According to TM, ordered Sr0.5Ca0.5LaAgTe3 [#6] has a volume of 31.6 Å³/atom.
At the r2SCAN level, Hf2RuAu6 [C2/m] shows a volume of 17.5 Å³/atom.